First-principles data

With DFT-PBE, we obtain for Fe2P-type Co2P a largest atomic magnetic moment of 0.82 μB, a saturation magnetisation μ_0M_s of 0.39 T, an absolute DOS spin polarization at EF of 86 % and an energy change from FM to the most stable non-FM ordering of 23 meV per magnetic atom.

Calculations on TaMnO4 in P-1 with r²SCAN+U+rVV10 yield a calculated band gap of 1.3 eV.

Calculations on KGeBr3 in P2_1/m with DFT-r2SCAN yield an average volume per atom of 34 Å³ per atom.

Calculations on MoLi3Br6 in R3m with r²SCAN+D4 yield a magnetization M of 0.0 μB/atom.

With DFT-r2SCAN, we obtain for AgRhCa2 in Fm-3m a mass density of 5.51 g/cc, a formation energy ΔEcp relative to the most competing phases of 46 meV per atom, a cohesive energy Ec of 3.42 eV/atom and a DOS at the Fermi level of 0.31 per eV per atom.

With DFT-r2SCAN, we obtain for Cu2TlS2 in I4/mmm (spin polarisation off) a formation energy per atom of -0.4 eV/atom.

Calculations on Li2MgSnS4 in Pc with DFT-r2SCAN yield a calculated Eg (direct) of 3.05 eV.

Calculations on W2FeB2 in P4/mbm with r²SCAN with spin-orbit coupling, self-consistent yield a MCA constant K from self-consistent r2SCAN calculations of 1.20 MJ/m³ and an E_MCA per magnetic atom (self-consistent r2SCAN+SOC) of 0.394 meV.